crystal	theory	remark	n at 1550 nm
amorphous Ge₂₁Te₃₅Se₄₄ (at.%)	r2SCAN with HSE06's shift	a learned potential made the glass	3.123
amorphous Ga₈Te₁₉Se₇₃ (at.%)	r2SCAN with HSE06's shift	a learned potential made the glass	3.042
amorphous Ge₃₉Si₁₁Sb₆Te₄₄ (at.%)	r2SCAN with HSE06's shift	a learned potential made the glass	4.410
amorphous Ge₃₂As₁₁Te₂₄Se₃₃ (at.%)	r2SCAN with HSE06's shift	a learned potential made the glass	3.530